DFT results

Formula & Case & Theory & Remark & NN distance around Mn [angstrom] \\
\hline
interstitial Mn in amorphous Al2O3 & charge +1, mean over cells' lowest sites & r²SCAN & this method missed its lab check; a learned potential made the glass; charge or spin leaves the guest in some cells & 2.03 \\